{"compound": "monolayer BiOI on Pt(110)", "method": "r2SCAN+rVV10 with HSE06 band edges", "remark": "this method failed a lab check: a barrier's change between two contacts, against spectra", "electron Schottky barrier [eV]": -0.43}
{"compound": "PtGe₂(010)/orthorhombic CsPbBr₃(010) contact", "method": "r2SCAN+rVV10 with HSE06 band edges", "remark": "this method failed a lab check: a barrier's change between two metals on one substrate", "electron Schottky barrier [eV]": 0.64}
{"compound": "amorphous NbYO4 on GaN", "method": "r2SCAN with hybrid band edges", "remark": "a learned potential made the glass; this method failed a lab check: barrier for electrons", "conduction band discontinuity (NbYO₄ minus GaN) [eV]": 1.099}
{"compound": "NbSe₃(001)/rhombohedral GeTe(112̄0) contact", "method": "r2SCAN+rVV10 with HSE06 band edges", "remark": "this method failed a lab check: a barrier's change between two metals on one substrate", "electron Schottky barrier [eV]": 0.74, "hole Schottky barrier [eV]": -0.14}
{"compound": "Zr₃Te(100)/MgO(100) contact", "method": "r2SCAN+rVV10 with HSE06 band edges", "remark": "this method failed a lab check: a barrier's change between two metals on one substrate", "electron Schottky barrier [eV]": 2.12}
{"compound": "InAlP₂(001) with an YSi overlayer", "method": "r2SCAN with HSE06 band edges", "remark": "this method failed a lab check: a barrier's change between two contacts on one III–V crystal; this method failed a lab check: a barrier's change between two nitrides or other such compounds on Si or Ge", "electron Schottky barrier [eV]": 0.90}
{"compound": "NbAs(001)/monoclinic HfZrO₄(001) [ferroelectric hafnia (100)] contact", "method": "r2SCAN+rVV10 with HSE06 band edges", "remark": "this method failed a lab check: a barrier's change between two metals on one substrate", "electron Schottky barrier [eV]": 1.72, "hole Schottky barrier [eV]": 3.98}
{"compound": "P-3m1 PtSe2(0001) on Fm-3m PbSe(100)", "method": "r2SCAN+rVV10 with HSE06 band edges", "remark": "this method failed a lab check: a barrier's change between two metals on one substrate", "electron Schottky barrier [eV]": 0.16, "hole Schottky barrier [eV]": -0.01}
{"compound": "Ni₃S₂(101̄1)/Pb₂ZrTiO₆(110) [perovskite (100)] contact", "method": "r2SCAN+rVV10 with HSE06 band edges", "remark": "this method failed a lab check: a barrier's change between two metals on one substrate", "electron Schottky barrier [eV]": 1.05}
{"compound": "Pt(111)–single-layer Bi₂Se₃ interface", "method": "r2SCAN+rVV10 with HSE06 band edges", "remark": "this method failed a lab check: a barrier's change between two contacts, against spectra", "electron Schottky barrier [eV]": -0.613}
{"compound": "InAlAs₂(001) with a LaC₂ overlayer", "method": "r2SCAN with HSE06 band edges", "remark": "this method failed its lab check", "electron Schottky barrier [eV]": 0.37, "hole Schottky barrier [eV]": 0.99}
{"compound": "Y2In on β-Ga2O3(100)", "method": "r2SCAN with HSE06 band edges", "remark": "this method failed its lab check", "electron Schottky barrier [eV]": 0.09}
{"compound": "VRh₃(100)/FeSe₂(101) contact", "method": "r2SCAN+rVV10 with HSE06 band edges", "remark": "this method failed a lab check: a barrier's change between two metals on one substrate", "electron Schottky barrier [eV]": 0.74, "hole Schottky barrier [eV]": 0.81}
{"compound": "Ni(111)/LaInO₃(010) interface", "method": "r2SCAN+rVV10 with HSE06 band edges", "remark": "the interface didn't stay intact", "electron Schottky barrier [eV]": 1.87}
{"compound": "In₂AsP(110) with a Hf overlayer", "method": "r2SCAN with HSE06 band edges", "remark": "this method failed a lab check: a barrier's change between two contacts on one III–V crystal; this method failed a lab check: a barrier's change between two nitrides or other such compounds on Si or Ge", "electron Schottky barrier [eV]": 0.03}
{"compound": "β-Ga₂O₃(2̄01) with a Lu overlayer", "method": "r2SCAN with HSE06 band edges", "remark": "this method failed its lab check", "electron Schottky barrier [eV]": -0.09, "hole Schottky barrier [eV]": 4.28}
{"compound": "Ni₃P(110)/PdSe₂(001) contact", "method": "r2SCAN+rVV10 with HSE06 band edges", "remark": "this method failed a lab check: a barrier's change between two metals on one substrate", "electron Schottky barrier [eV]": 0.25}
{"compound": "ZrSiSe–single-layer Bi₂Se₃ interface", "method": "r2SCAN+rVV10 with HSE06 band edges", "remark": "this method failed a lab check: a barrier's change between two contacts, against spectra", "electron Schottky barrier [eV]": -0.533}
{"compound": "RhTe₂–single-layer Bi₂Te₃ interface", "method": "r2SCAN+rVV10 with HSE06 band edges", "remark": "this method failed a lab check: a barrier's change between two contacts, against spectra", "electron Schottky barrier [eV]": -0.374, "hole Schottky barrier [eV]": 0.812}
{"compound": "amorphous Ti0.9Zr0.1O2 on GaP", "method": "r2SCAN with hybrid band edges", "remark": "a learned potential made the glass; this method failed its lab check", "conduction band discontinuity (Ti₀.₉Zr₀.₁O₂ minus GaP) [eV]": 0.086}
{"compound": "Mo₂C(010)/FeSe₂(010) contact", "method": "r2SCAN+rVV10 with HSE06 band edges", "remark": "this method failed a lab check: a barrier's change between two metals on one substrate", "electron Schottky barrier [eV]": 0.78, "hole Schottky barrier [eV]": 0.77}
{"compound": "InGaAs₂(001) with a Sc overlayer", "method": "r2SCAN with HSE06 band edges", "remark": "this method failed a lab check: a barrier's change between two contacts on one III–V crystal; this method failed a lab check: a barrier's change between two nitrides or other such compounds on Si or Ge", "electron Schottky barrier [eV]": -0.32, "hole Schottky barrier [eV]": 0.84}
{"compound": "InGaAs₂(001) with an YPt₃ overlayer", "method": "r2SCAN with HSE06 band edges", "remark": "this method failed its lab check", "electron Schottky barrier [eV]": -0.05}
{"compound": "Ge(111) with a Cu₃Se₂ overlayer", "method": "r2SCAN with HSE06 band edges", "remark": "this method failed its lab check", "electron Schottky barrier [eV]": 0.32, "hole Schottky barrier [eV]": 0.34}